At the optB88-vdW level, MgCr3VS8 (R3m) shows a magnetic moment per atom of 0.69 Bohr magnetons per atom.